Simulation summary

Compound, Space group, Method, Formation energy [eV/atom]
cubic Mo3Ni, Pm-3m, MACE-MPA-0 (machine-learned potential), 0.09